First-principles data

With r²SCAN, we obtain for an O atom (bonded to 3 Ga; 3.22 Å from the defect) at an O vacancy holding one H (charge -1; as H on metal; the missing O was bonded to 1 Ga and 2 Zn; nearest metals Zn at 1.8 Å, Zn at 2.5 Å, Ga at 2.7 Å, Zn at 3.4 Å and Ga at 3.8 Å) in amorphous InGaZnO4 of low density (5.53 g/cm³) (remark: not checked against measurements; a learned potential made the glass; metals trap two of the electrons, and in HSE06 such forms are almost never as stable as charge +1; without the cell's charged background, about 0.2 eV higher per unit of positive charge; with the core hole its sign may differ) an initial-state O 1s binding-energy shift (relative to its element's mean in the defect-free film) of -0.29 eV and an initial-state O 1s binding-energy shift (relative to the same atom without the defect) of -0.14 eV.

With r²SCAN, we obtain for an O atom (bonded to 3 Ga; 3.53 Å from the defect) at an O vacancy (charge 0; the missing O was bonded to 2 Ga; nearest metals Ga at 1.3 Å, Ga at 1.6 Å, Ga at 3.0 Å, Ga at 3.5 Å and Ga at 3.7 Å) in Ga2O3 in the amorphous state (remark: not checked against measurements; a learned potential made the glass; includes a lasting rearrangement of the glass; with the core hole its sign may differ) an initial-state O 1s binding-energy shift (relative to its element's mean in the defect-free film) of 0.43 eV and an initial-state O 1s binding-energy shift (relative to the same atom without the defect) of -0.06 eV.

With r²SCAN, we obtain for an O atom (bonded to 4 In; 2.85 Å from the defect) at an O vacancy holding one H (charge +1; as H on metal; the missing O was bonded to 3 In; nearest metals In at 1.8 Å, In at 2.1 Å, In at 3.5 Å, In at 3.6 Å and In at 3.6 Å) in amorphous In-Zn oxide (In:Zn = 2:1) (remark: not checked against measurements; a learned potential made the glass; includes a lasting rearrangement of the glass; without the cell's charged background, about 0.2 eV higher per unit of positive charge; with the core hole its sign may differ) an initial-state O 1s binding-energy shift (relative to its element's mean in the defect-free film) of -0.18 eV and an initial-state O 1s binding-energy shift (relative to the same atom without the defect) of -0.06 eV.

Calculations on an O atom (bonded to 2 Ga and 1 Zn; 2.47 Å from the defect) at an O vacancy holding one H (charge -1; as H on metal; the missing O was bonded to 1 In, 2 Ga and 1 Zn; nearest metals Ga at 1.6 Å, In at 1.8 Å, Ga at 2.1 Å, Zn at 2.6 Å and Zn at 3.6 Å) in amorphous multicomponent oxide with In, Ga and Zn cations in a mole ratio of 1:2:1 with r²SCAN (remark: not checked against measurements; a learned potential made the glass; metals trap two of the electrons, and in HSE06 such forms are almost never as stable as charge +1; without the cell's charged background, about 0.2 eV higher per unit of positive charge; with the core hole its sign may differ) yield an initial-state O 1s binding-energy shift (relative to its element's mean in the defect-free film) of -0.47 eV and an initial-state O 1s binding-energy shift (relative to the same atom without the defect) of 0.47 eV.

Calculations on an O atom (bonded to 1 In and 3 Zn; to 2 In and 3 Zn without the defect; 3.09 Å from the defect) at an O vacancy (charge 0; the missing O was bonded to 3 In; nearest metals In at 1.8 Å, In at 1.9 Å, In at 2.3 Å, Zn at 3.1 Å and Zn at 3.2 Å) in amorphous In-Zn oxide (In:Zn = 1:5) with r²SCAN (remark: not checked against measurements; a learned potential made the glass; with the core hole its sign may differ) yield an initial-state O 1s binding-energy shift (relative to its element's mean in the defect-free film) of 0.03 eV and an initial-state O 1s binding-energy shift (relative to the same atom without the defect) of 0.03 eV.

Calculations on an O atom (bonded to 3 In; 2.95 Å from the defect) at an O vacancy (charge 0; the missing O was bonded to 3 In; nearest metals In at 1.5 Å, In at 2.0 Å, In at 2.3 Å, In at 3.4 Å and In at 3.6 Å) in In2O3 in the amorphous state with r²SCAN (remark: not checked against measurements; a learned potential made the glass; it may ionize in a larger cell; with the core hole its sign may differ) yield an initial-state O 1s binding-energy shift (relative to its element's mean in the defect-free film) of -0.05 eV and an initial-state O 1s binding-energy shift (relative to the same atom without the defect) of 0.09 eV.

Calculations on an O atom (bonded to 3 In and 2 Zn; to 3 In and 1 Zn without the defect; 3.35 Å from the defect) at an O vacancy (charge 0; the missing O was bonded to 2 In and 2 Zn; nearest metals In at 1.7 Å, Zn at 2.3 Å, In at 2.5 Å, Zn at 2.6 Å and Zn at 3.1 Å) in a-In-Zn-O (cation ratio In:Zn = 1:3) with r²SCAN (remark: not checked against measurements; a learned potential made the glass; it may ionize in a larger cell; includes a lasting rearrangement of the glass; with the core hole its sign may differ) yield an initial-state O 1s binding-energy shift (relative to its element's mean in the defect-free film) of 0.32 eV and an initial-state O 1s binding-energy shift (relative to the same atom without the defect) of -0.38 eV.

Calculations on an O atom (bonded to 3 In; 3.51 Å from the defect) at interstitial H (charge -1; as a hydroxyl; nearest metals Zn at 2.7 Å, Ga at 2.7 Å, Zn at 2.7 Å, In at 2.8 Å and In at 3.0 Å) in amorphous In-Ga-Zn oxide (In:Ga:Zn = 4:2:3) with r²SCAN (remark: not checked against measurements; a learned potential made the glass; metals trap two of the electrons, and in HSE06 such forms are almost never as stable as charge +1; includes a lasting rearrangement of the glass; without the cell's charged background, about 0.2 eV higher per unit of positive charge; with the core hole its sign may differ) yield an initial-state O 1s binding-energy shift (relative to its element's mean in the defect-free film) of -0.63 eV and an initial-state O 1s binding-energy shift (relative to the same atom without the defect) of -0.62 eV.

Calculations on an O atom (bonded to 1 In, 1 Ga and 1 Zn; to 2 In, 1 Ga and 1 Zn without the defect; 3.60 Å from the defect) at interstitial H (charge -1; as a hydroxyl; nearest metals Zn at 2.6 Å, Ga at 2.6 Å, In at 2.8 Å, Ga at 2.9 Å and Zn at 3.3 Å) in amorphous multicomponent oxide with In, Ga and Zn cations in a mole ratio of 3:2:1 with r²SCAN (remark: not checked against measurements; a learned potential made the glass; metals trap two of the electrons, and in HSE06 such forms are almost never as stable as charge +1; includes a lasting rearrangement of the glass; without the cell's charged background, about 0.2 eV higher per unit of positive charge; with the core hole its sign may differ) yield an initial-state O 1s binding-energy shift (relative to its element's mean in the defect-free film) of -0.32 eV and an initial-state O 1s binding-energy shift (relative to the same atom without the defect) of -0.79 eV.

With r²SCAN, we obtain for an O atom (bonded to 3 In and 1 Ga; 2.82 Å from the defect) at an O vacancy holding one H (charge +1; as H on metal; the missing O was bonded to 2 In and 1 Ga; nearest metals Ga at 1.6 Å, In at 2.2 Å, In at 2.6 Å, In at 3.2 Å and In at 3.6 Å) in amorphous multicomponent oxide with In, Ga and Zn cations in a mole ratio of 3:1:1 (remark: not checked against measurements; a learned potential made the glass; without the cell's charged background, about 0.2 eV higher per unit of positive charge; with the core hole its sign may differ) an initial-state O 1s binding-energy shift (relative to its element's mean in the defect-free film) of -0.05 eV and an initial-state O 1s binding-energy shift (relative to the same atom without the defect) of 0.03 eV.

Calculations on an O atom (bonded to 1 In, 1 Ga and 1 Zn; 3.53 Å from the defect) at an O vacancy (charge 0; the missing O was bonded to 2 In and 2 Zn; nearest metals Zn at 1.7 Å, In at 1.8 Å, In at 2.5 Å, Zn at 2.6 Å and Zn at 3.5 Å) in amorphous multicomponent oxide with In, Ga and Zn cations in a mole ratio of 1:1:2 with r²SCAN (remark: not checked against measurements; a learned potential made the glass; with the core hole its sign may differ) yield an initial-state O 1s binding-energy shift (relative to its element's mean in the defect-free film) of -0.26 eV and an initial-state O 1s binding-energy shift (relative to the same atom without the defect) of -0.07 eV.

With r²SCAN, we obtain for an O atom (neighbours Ga at 1.84 Å (which has 4 O), In at 2.11 Å (5 O), In at 2.16 Å (5 O)) in amorphous In-Ga-Zn oxide (In:Ga:Zn = 2:2:1) (defect-free, quenched sample 4) (remark: not checked against measurements; a learned potential made the glass) an initial-state O 1s binding-energy shift (relative to its element's mean in the defect-free film) of -0.11 eV.

With r²SCAN, we obtain for an O atom (bonded to 3 In and 1 Zn; 3.44 Å from the defect) at interstitial H (charge -1; as a hydroxyl; nearest metals In at 2.5 Å, In at 2.6 Å, In at 2.8 Å, In at 2.8 Å and Zn at 3.4 Å) in amorphous multicomponent oxide with In, Ga and Zn cations in a mole ratio of 10:1:1 (remark: not checked against measurements; a learned potential made the glass; it may ionize in a larger cell; metals trap two of the electrons, and in HSE06 such forms are almost never as stable as charge +1; without the cell's charged background, about 0.2 eV higher per unit of positive charge; with the core hole its sign may differ) an initial-state O 1s binding-energy shift (relative to its element's mean in the defect-free film) of 0.11 eV and an initial-state O 1s binding-energy shift (relative to the same atom without the defect) of -0.25 eV.

With r²SCAN, we obtain for an O atom (bonded to 1 In, 1 Ga and 2 Zn; 2.69 Å from the defect) at an O vacancy holding two H (charge +2; as one H on metal and a hydroxyl; the missing O was bonded to 1 In, 1 Ga and 2 Zn; nearest metals Ga at 1.9 Å, Zn at 2.0 Å, Zn at 2.2 Å, In at 3.1 Å and Ga at 3.5 Å) in amorphous multicomponent oxide with In, Ga and Zn cations in a mole ratio of 1:3:6 (remark: not checked against measurements; a learned potential made the glass; without the cell's charged background, about 0.2 eV higher per unit of positive charge; with the core hole its sign may differ) an initial-state O 1s binding-energy shift (relative to its element's mean in the defect-free film) of 0.47 eV and an initial-state O 1s binding-energy shift (relative to the same atom without the defect) of 0.47 eV.

With r²SCAN, we obtain for an O atom (neighbours Ga at 1.82 Å (which has 4 O), Zn at 1.88 Å (4 O), In at 2.13 Å (6 O)) in amorphous multicomponent oxide with In, Ga and Zn cations in a mole ratio of 2:1:2 (non-defective cell, melt-quench realization 2) (remark: not checked against measurements; a learned potential made the glass) an initial-state O 1s binding-energy shift (relative to its element's mean in the defect-free film) of 0.09 eV.

Calculations on an O atom (bonded to 1 In and 2 Zn; 3.07 Å from the defect) at an O vacancy holding two H (charge +2; as one H on metal and a hydroxyl; the missing O was bonded to 4 In; nearest metals In at 2.0 Å, In at 2.2 Å, In at 2.3 Å, In at 2.5 Å and Ga at 3.5 Å) in amorphous multicomponent oxide with In, Ga and Zn cations in a mole ratio of 3:1:2 with r²SCAN (remark: not checked against measurements; a learned potential made the glass; includes a lasting rearrangement of the glass; without the cell's charged background, about 0.2 eV higher per unit of positive charge; with the core hole its sign may differ) yield an initial-state O 1s binding-energy shift (relative to its element's mean in the defect-free film) of 0.07 eV and an initial-state O 1s binding-energy shift (relative to the same atom without the defect) of 0.03 eV.

Calculations on an O atom (neighbours In at 2.02 Å (which has 5 O), In at 2.14 Å (6 O), In at 2.14 Å (6 O)) in amorphous multicomponent oxide with In, Ga and Zn cations in a mole ratio of 2:1:1 (non-defective cell, melt-quench realization 2) with r²SCAN (remark: not checked against measurements; a learned potential made the glass) yield an initial-state O 1s binding-energy shift (relative to its element's mean in the defect-free film) of -0.37 eV.

Calculations on an O atom (bonded to 1 In, 1 Ga and 1 Zn; 3.01 Å from the defect) at an O vacancy (charge +2; the missing O was bonded to 1 In, 1 Ga and 1 Zn; nearest metals In at 2.2 Å, Zn at 2.3 Å, Ga at 2.8 Å, Zn at 3.1 Å and Zn at 3.4 Å) in amorphous multicomponent oxide with In, Ga and Zn cations in a mole ratio of 1:1:4 with r²SCAN (remark: not checked against measurements; a learned potential made the glass; without the cell's charged background, about 0.2 eV higher per unit of positive charge; with the core hole its sign may differ) yield an initial-state O 1s binding-energy shift (relative to its element's mean in the defect-free film) of -0.50 eV and an initial-state O 1s binding-energy shift (relative to the same atom without the defect) of -0.17 eV.

Calculations on an O atom (bonded to 2 In and 1 Ga; to 3 In without the defect; 2.27 Å from the defect) at an O vacancy (charge +2; the missing O was bonded to 1 In and 2 Ga; nearest metals Ga at 2.0 Å, Ga at 2.1 Å, In at 2.2 Å, Ga at 3.2 Å and In at 3.2 Å) in a-In-Ga-O (cation ratio In:Ga = 3:1) with r²SCAN (remark: not checked against measurements; a learned potential made the glass; without the cell's charged background, about 0.2 eV higher per unit of positive charge; with the core hole its sign may differ) yield an initial-state O 1s binding-energy shift (relative to its element's mean in the defect-free film) of -0.05 eV and an initial-state O 1s binding-energy shift (relative to the same atom without the defect) of 0.43 eV.

With r²SCAN, we obtain for an O atom (bonded to 3 In and 1 Ga; 3.97 Å from the defect) at an O vacancy holding one H (charge -1; as H on metal; the missing O was bonded to 1 In and 2 Ga; nearest metals Ga at 1.9 Å, In at 2.0 Å, Ga at 2.4 Å, Ga at 3.4 Å and Ga at 3.6 Å) in a-In-Ga-O (cation ratio In:Ga = 1:5) (remark: not checked against measurements; a learned potential made the glass; metals trap two of the electrons, and in HSE06 such forms are almost never as stable as charge +1; without the cell's charged background, about 0.2 eV higher per unit of positive charge; with the core hole its sign may differ) an initial-state O 1s binding-energy shift (relative to its element's mean in the defect-free film) of -0.06 eV and an initial-state O 1s binding-energy shift (relative to the same atom without the defect) of 0.04 eV.

Calculations on an O atom (neighbours Ga at 1.87 Å (which has 4 O), Zn at 2.01 Å (4 O), In at 2.09 Å (5 O); 2.37 Å from the defect) at an O vacancy (charge +2; the missing O was bonded to 2 In and 1 Zn; nearest metals Zn at 2.1 Å, In at 2.4 Å, In at 2.4 Å, Zn at 3.0 Å and In at 3.3 Å) in amorphous In-Ga-Zn oxide (In:Ga:Zn = 5:1:6) with r²SCAN (remark: not checked against measurements; a learned potential made the glass; includes a lasting rearrangement of the glass; without the cell's charged background, about 0.2 eV higher per unit of positive charge; with the core hole its sign may differ) yield an initial-state O 1s binding-energy shift (relative to its element's mean in the defect-free film) of 0.45 eV and an initial-state O 1s binding-energy shift (relative to the same atom without the defect) of 0.62 eV.

With r²SCAN, we obtain for an O atom (neighbours Zn at 1.85 Å (which has 4 O), Ga at 1.85 Å (4 O), Ga at 1.88 Å (4 O)) in amorphous multicomponent oxide with In, Ga and Zn cations in a mole ratio of 1:3:2 (non-defective cell, melt-quench realization 4) (remark: not checked against measurements; a learned potential made the glass) an initial-state O 1s binding-energy shift (relative to its element's mean in the defect-free film) of 0.63 eV.

Calculations on an O atom (bonded to 3 In and 1 Zn; 3.36 Å from the defect) at an O vacancy (charge 0; the missing O was bonded to 1 In and 2 Ga; nearest metals In at 1.4 Å, Ga at 2.0 Å, Ga at 2.5 Å, Zn at 3.5 Å and Ga at 3.5 Å) in amorphous multicomponent oxide with In, Ga and Zn cations in a mole ratio of 2:3:1 with r²SCAN (remark: not checked against measurements; a learned potential made the glass; with the core hole its sign may differ) yield an initial-state O 1s binding-energy shift (relative to its element's mean in the defect-free film) of 0.34 eV and an initial-state O 1s binding-energy shift (relative to the same atom without the defect) of -0.22 eV.

With r²SCAN, we obtain for an O atom (bonded to 1 In and 2 Ga; 3.76 Å from the defect) at an O vacancy (charge +2; the missing O was bonded to 3 In and 1 Ga; nearest metals In at 2.2 Å, Ga at 2.3 Å, In at 2.5 Å, In at 2.6 Å and Ga at 3.8 Å) in amorphous In-Ga oxide (In:Ga = 1:1) (remark: not checked against measurements; a learned potential made the glass; without the cell's charged background, about 0.2 eV higher per unit of positive charge; with the core hole its sign may differ) an initial-state O 1s binding-energy shift (relative to its element's mean in the defect-free film) of 0.36 eV and an initial-state O 1s binding-energy shift (relative to the same atom without the defect) of 0.70 eV.